silanol-terminated SiO2 (α-cristobalite, (101) face) with 4.9 single ≡Si–OH sites per nm², C atom (in C6H18HfMgN3O; bonded to 3 H and N; one of 6 alike) of the adsorbed product of the step Mg-O-H* + Hf(NMe2)4 → Mg-O-Hf(NMe2)3* + HNMe2 (earlier: MgCp2 binds at O-H and loses Cp as CpH, then H2O replaces the grafted group's Cp with OH, releasing CpH), coverage 0.61 per nm²; r2SCAN ΔSCF on r2SCAN+rVV10 geometries (remark: not checked against measurements; the product may have lower forms); C 1s core-level shift (CLS) vs. C bonded to 3 H and N in gas-phase TDMAH, averaged over 8 such atoms 0.52 eV; initial-state component of the C 1s core-level shift (CLS) with respect to C bonded to 3 H and N in the free Hf(NMe2)4 molecule, averaged over the 8 such atoms 0.88 eV; relaxation part of the C 1s core-level binding-energy shift relative to C with 3 H and N neighbors in isolated gas-phase tetrakis(dimethylamino)hafnium, averaged over 8 such atoms -0.36 eV
a-InGaZnO (In:Ga:Zn = 2:3:1), O atom (neighbours Ga at 1.93 Å (which has 5 O), Zn at 1.98 Å (4 O), In at 2.14 Å (6 O); 3.54 Å from the defect) at an O vacancy with one H 2.0 Å away (charge -1; as H on metal; the missing O was bonded to 1 In and 2 Ga; the metals nearest to the vacant site are In at 1.5 Å, Ga at 2.0 Å, Ga at 2.6 Å, Zn at 3.3 Å and Ga at 3.4 Å); HSE06 on r2SCAN geometries (remark: such values missed their lab check; a learned potential made the glass; it may ionize in a larger cell; metals trap two of the electrons, and in HSE06 such forms are almost never as stable as charge +1); ¹⁷O quadrupole coupling C_Q (eQV_zz/h) -3.53 MHz; asymmetry parameter of the nuclear quadrupole interaction 0.35
gaseous Fe(chd)(CO)3, name: tricarbonyl(1,3-cyclohexadiene)iron; binary-encounter-Bethe (BEB) theory on Hartree-Fock orbitals with an ωB97M-V threshold (remark: not checked against measurements; its ionization threshold is unsure); total electron-impact ionization cross section at 8 eV 0.0293 Å²; total electron-impact ionization cross section at 10 eV 0.494 Å²; total electron-impact ionization cross section at 12 eV 1.13 Å²; total electron-impact ionization cross section at 15 eV 2.60 Å²; total electron-impact ionization cross section at 20 eV 6.23 Å²; total electron-impact ionization cross section at 30 eV 13.4 Å²
bare NiSi(010), in the setting Pnma, whose b is the shortest axis, Si atom (bonded to 3 H and N, and to 2 Ni of the surface) of intact adsorbed SiH3(NMe2), coverage 0.89 per nm²; PBEsol ΔSCF on r2SCAN+rVV10 geometries (remark: not checked against measurements; the thin slab distorts; the surface is metastable, as it has a lower form); core-level Si 2p3/2 binding-energy shift (relative to Si bonded to 3 H and N in gaseous SiH3(NMe2), after adding the adsorbate-free surface's work function) -0.93 eV
the aqueous cleavage of the Si-O bond of SiF3-OSiH3 (a cluster model of SiO2) by HF2⁻, 3 further explicit waters, etchant at 1 mol/L, associative path; DLPNO-CCSD(T)/CBS//B3LYP-D4 plus ωB97M-V/SMD solvation (remark: this method missed its lab check); G(TS1) − G(separated reactants) for Si–F bond formation with H transfer at 25 °C 24.0 kJ/mol
TiSi2 (space group Cmcm), free-standing 4.96 nm thick (010) film, 36 atomic layers, both faces Si-terminated and cut 1.99 Å above the next Ti layer, 300 K, current along [001]; RPBE on rescaled r2SCAN geometries (remark: not checked against measurements); ballistic conductance per unit width 25.3 G₀/nm; conductance per unit cross-section in the ballistic limit 0.392 ×10¹⁵ S/m²; area-normalized ballistic conductance relative to bulk 1.07; bulk-normalized conductivity (CRTA, same τ as bulk) 0.975
the aqueous cleavage of the Si-Si bond of Si(NH2)3-SiH3 (a cluster model of silicon-rich nitride) by F⁻, 3 further explicit waters, etchant at 1 mol/L, associative path; LC-ωPBE-D3(BJ)/SMD//B3LYP-D4 (remark: this method missed its lab check); product-complex free energy at 25 °C, referenced to the free reactants -54.7 kJ/mol
hafnon (hafnium silicate), N–F defect pair (N_O–F_O), in its lowest form at each charge; r²SCAN (remark: not checked against measurements); V_rel (q = +1, EF = VBM) 3.6 Å3; relaxation volume for q = +1, EF at the CBM 7.6 Å3